{"formula": "Ba2PtCu", "sg": "R3m, rhombohedral", "xc": "r²SCAN", "electron-phonon resistivity at 300 K [micro-ohm cm]": 35.0}
{"formula": "Fe3PdN", "sg": "Pm-3m, cubic", "xc": "PBEsol", "electron-phonon resistivity at 300 K [micro-ohm cm]": 31.0}